We ran DFT-r2SCAN on CaRhSe3 (space group Cmcm) and found that its volume is 21.0 Å³/atom.